DFT results

gaseous Ta(NtBu), name: (tert-butylimido)tantalum
functional: ωB97X-D3(BJ)
Hirshfeld partial charge on tantalum: 0.22 e
NtBu Hirshfeld charge: -0.23 e
Hirshfeld spin population on the Ta atom: 1.04
spin population on the N-t-Bu fragment from Hirshfeld analysis: -0.04

gaseous TaCl4(OMe)⁺, doublet, cation of: tetrachloro(methoxo)tantalum
functional: ωB97X-D3(BJ)
Hirshfeld partial charge on tantalum: 0.75 e
Hirshfeld q_min(Cl): -0.02 e
most positive chlorine Hirshfeld atomic charge: 0.09 e
Hirshfeld partial charge on the methoxido ligand: 0.12 e
Hirshfeld spin population on the Ta atom: 0.01
minimum Cl atomic spin population (Hirshfeld): 0.00